Calculated properties

MgHfZr6 in P4/mmm / r²SCAN / calculated energy gap: 0.0 eV
Ca4Nb2O9 in P21/c / HSE / calculated energy gap: 5.0 eV
portlandite (Ca(OH)2) / HSE / calculated energy gap: 6.1 eV
Cs2Ag2PbF6 in C2/m / HSE / calculated energy gap: 4.3 eV
ZrZnSb2 in Amm2 / HSE / calculated energy gap: 0.0 eV
Ni2Pd2Pt in Immm / HSE / calculated energy gap: 0.0 eV
V4O9 in Cmmm / HSE / calculated energy gap: 1.9 eV
LaCo2Ge in P63/mmc / r²SCAN / calculated energy gap: 0.0 eV